Simulation summary

Formula	Space group	Functional	Cell volume per atom [Å³/atom]
AuCu2In	P4/mmm	LDA	15
Sc2SiGeTe6	R3	MACE-MPA-0+D3(BJ) (machine-learned potential)	29